First-principles data

Formula & System & Theory & Remark & Result \\
\hline
CO neutral loss (IrI(CO)⁻ → IrI⁻, gas phase) & - & ωB97M-V//ωB97X-D3(BJ) & not checked against measurements; a ground state's spin is unsure & ΔE_diss(0 K) 3.59 eV \\
amorphous Ga-Zn-O with Ga:Zn = 2:1 & Ga atom (neighbours O at 1.80, 1.82, 1.88 and 2.00 Å; nearest metal Ga at 2.68 Å; 2.4 Å from the defect) at an O vacancy (charge +1; the missing O was bonded to 3 Ga; nearest metals Ga at 1.7 Å, Ga at 2.4 Å, Zn at 3.3 Å, Zn at 3.4 Å and Ga at 3.5 Å) & HSE06 on r2SCAN geometries & a learned potential made the glass; this form is never the stable one in HSE06 & integrated s spin density within the atom's PAW sphere 0.003 electrons; p component of the local spin magnetization in the PAW sphere 0.011 electrons; d contribution to the atomic spin moment inside the PAW sphere 0.009 electrons \\
wurtzite AlN:B with 25% cation substitution and B columns running along the c axis & stress-free, Al36B12N48 cell, uniform polarization reversal through the layered hexagonal structure & LDA & not checked against measurements & energy of the switched state referenced to the as-built state, dopants staying on the same sites 0.0 meV per formula unit \\
Si0.5Ge0.5(100)-(2×1), with one H on each dimer atom versus amorphous SiO2 with 4.1 OH per nm² & initial uptake of SiH4 with no inhibitor, precursor at 10 Pa & transition-state theory on optB88-vdW//r2SCAN+rVV10 (no better than guessing on published processes) & r2SCAN+rVV10 missed its lab check on sticking probabilities; first steps on ideal surfaces, not a film's selectivity; one patch of a glass that a learned potential made; the slab has a lower form; this approach missed its lab check on selectivity & log10 of the uptake rate on H-terminated SiGe over that on SiO2 (400 °C) -3.0; log10 of the uptake rate on H-terminated SiGe over that on SiO2 (500 °C) -2.4; log10 of the uptake rate on H-terminated SiGe over that on SiO2 (600 °C) -2.0 \\
O₂ on Ge(100)(2×1) with a single OH and a single H on each dimer, the OH groups aligned on one side of the row & coverage 0.78 per nm², intact & HSE06-D3//r2SCAN+rVV10 & not checked against measurements; at best metastable, as a reacted form is lower in r2SCAN+rVV10; a bond of the surface opens & adsorption energy (negative if bound) -0.36 eV \\
bare (111) face of copper & reaction [CHO2]* + Hf(NMe2)4 → NMe2* + [CHO2]Hf(NMe2)3* (Hf(NMe2)4 = tetrakis(dimethylamido)hafnium) at a full inhibitor layer of HCOOH (bound by HCOOH → CHO2* + ½ H2; 6.7 per nm²), 1.48 nm² cell & rev-vdW-DF2//r2SCAN+rVV10 & not checked against measurements; from a constrained structure, not a true saddle & ETS relative to the separated reactants 0.30 eV; Ea from the adsorbed state 1.12 eV \\
reaction Ru(acac)* → Ru* + acac* on Ru(10-11) & acac: acetylacetonate & rev-vdW-DF2 & this method missed its lab check; close to its periodic image, so may depend on the cell's size; the barrier may be too low, as DFT didn't follow the whole path & intrinsic activation energy of the surface step, from the adsorbed reactant 0.65 eV \\
a single Ir adatom at an A step (with a square microfacet), with In in every second site of its edge, of Ir(111) & - & transition-state theory on r2SCAN+rVV10 & this method missed its lab check on barriers; the adatom is metastable, as it's lower once it enters or rearranges the surface; the added element's arrangement is assumed & k_terrace per path for hopping (T = 25 °C) 330000 s⁻¹; k_terrace per path for hopping (T = 100 °C) 7.9e+06 s⁻¹; k_terrace per path for hopping (T = 250 °C) 3e+08 s⁻¹; k_terrace per path for hopping (T = 400 °C) 2.2e+09 s⁻¹ \\